Calculated properties

Within r2SCAN+rVV10 on r2SCAN geometries, brittle cleavage along a (111) sheet of Os solutes occupying Cu lattice sites in Cu (copper) [Fm-3m] (4.52 Os per nm² or 1 per 4 primitive cells of the plane, neutral cell, cut between atomic planes 2.06 Å apart) (remark: the same calculation in r2SCAN missed its lab check) is found to have a segregation energy per Os atom from the bulk to the relaxed fracture surface (negative for an embrittler) of 0.54 eV and a relative change in relaxed cleavage energy compared with the pristine crystal of 10.5 %.